Compound  System  Method  Share of the named motion in the band [%]
SiO2(101) (α-cristobalite, 4.9 single silanols/nm²)  band of the bend of OH bonded to Si (the lower in wavenumber of 2 such; one mode per cell) at the reacting site before the step O-Ru(C5H5)* + H2O + H2O → O-Ru(OH)* + CpH + H2O (earlier: RuCp2 binds at O-H and loses Cp as CpH), 1.6 nm² supercell  r2SCAN+rVV10  69